First-principles data

rVV10 gives NOCl (P21/c) (at 4 GPa) a cell parameter a of 5.787 Å, a lattice parameter b of 5.417 Å, a cell length c of 7.422 Å, a crystallographic density D_x of 2.314 g/cc, an average nearest-neighbor distance of 1.529 Å and a shortest bond length from N to its first coordination sphere of 1.124 Å.

In the lab, unstrained Zr2InN (MAX phase, P63/mmc) shows a = 3.27, c = 14.83 Å. In the lab, unstrained Zr2InN (hexagonal, P63/mmc) shows a density of 7.53 g/cm³ (X-ray density). r²SCAN gives MAX-phase Zr₂InN (+1% equibiaxial strain in (112̄0)) a cell parameter a of 3.311 Å, a cell length c of 15.05 Å, a crystallographic density D_x of 7.295 g/cc, an average nearest-neighbor distance of 2.493 Å, a shortest bond length from Zr to its first coordination sphere of 2.275 Å and a first-shell Zr bond distance (max.) of 2.294 Å.

r²SCAN gives Li₂TiN₂ (lithium titanium nitride) (P3̄m1, no. 164) a cell parameter a of 3.065 Å, a cell length c of 5.372 Å, a crystallographic density D_x of 3.411 g/cc, an average nearest-neighbor distance of 1.991 Å, a shortest bond length from Ti to its first coordination sphere of 2.104 Å and a first-shell Ti bond distance (max.) of 2.104 Å.

r²SCAN predicts that TiTaC₂ (titanium tantalum carbide) (P4mm, no. 99) has a cell parameter a of 3.115 Å, a cell length c of 13.19 Å, a crystallographic density D_x of 9.843 g/cc and an average nearest-neighbor distance of 2.162 Å.